Zn2AgPd8 in C2/m, monoclinic, neutral H interstitial (H(i)), 33 atoms per supercell, pure elements as reference by DFT (r2SCAN) → ΔE_f 0.0 eV
CeCr2CSi2 in P4/mmm, neutral C interstitial, 24-atom cell by rMS-RPBEl (remark: doubtful: the cells may be in different spin or electronic states, so their differences needn't come from the stated change) → density of states within about 0.4 eV of the Fermi energy 0.858 states/eV per atom
(001)-oriented Ag2Se surface in Pnma, orthorhombic, 13.8 Å thick by TM → ionization potential (IP) 5.2 eV
YLaBC2 in I4mm, tetragonal by DFT-PBEsol → average volume per atom 15 Å³/atom
ordered Zr0.625Ti0.375N in P4/mmm, tetragonal, W-for-Zr substitution (W(Zr)) (site 1 of 3), dopant: W, 10% by DFT (r2SCAN) → density of states within about 0.4 eV of the Fermi energy 0.388 states/eV per atom
(11-20)-oriented In2Ag3Au3 surface in P3m1, trigonal, 7.4 Å thick by DFT (r2SCAN) → work function 4.3 eV
(010)-oriented ordered Sb2Se1.5Te1.5 surface in Immm, orthorhombic, 12.1 Å thick by DFT-PBEsol → specific surface energy 0.2 J/m²
Ag2Te2S in P-1, triclinic by r2SCAN+D3(BJ) → density of states within about 0.4 eV of the Fermi energy 0.375 states/eV per atom
Sc4Pt2AuAg in R-3m, (11-20) surface, 11.7 Å film by DFT (r2SCAN) → mean nearest-neighbor separation 2.772 Å, film thickness (nucleus to nucleus) 9.502 Å, smallest interatomic separation 2.625 Å
Al3InB2P6 in P3m1, trigonal, neutral P monovacancy (V(P)) (site 6 of 6), 36 atoms per supercell, pure elements as reference by SevenNet-0+D3(BJ) (machine-learned potential) → ΔE_f 0.1 eV
InRhF6 in C2/m by SCAN → theoretical min. direct gap 2.405 eV
Cd4Ba2Li4SiGe3 in Cm, monoclinic by OFR2 (remark: doubtful: it includes the strain energy of another functional's geometry) → formation enthalpy -0.4 eV/atom